Computed values

| Crystal | Functional | Remark | Step-down rate per path via exchange with a step-edge atom at 25 °C [s⁻¹] | Step-down rate per path via exchange with a step-edge atom at 100 °C [s⁻¹] | Step-down rate per path via exchange with a step-edge atom at 250 °C [s⁻¹] | Step-down rate per path via exchange with a step-edge atom at 400 °C [s⁻¹] |
|---|---|---|---|---|---|---|
| single Zr adatom at an A step (with a square microfacet) of Hf(0001) | transition-state theory on r²SCAN+rVV10 with PBEsol's prefactor | this method missed its lab check on barriers; the slab's magnetism may be an artefact; the prefactor is assumed, and may be tenfold off | 9.5 | 2000 | 860000 | 2.5e+07 |
| single Ta adatom at an A step (with a square microfacet) of Cu(111) | transition-state theory on r²SCAN+rVV10 | this method missed its lab check on barriers; the adatom is metastable, as it's lower once it enters or rearranges the surface; functionals disagree on its spin; the prefactor is assumed, and may be tenfold off; only a scale, as the barrier is under 3 kT | 3.8e+11 | 5.1e+11 | 7.1e+11 | 8.5e+11 |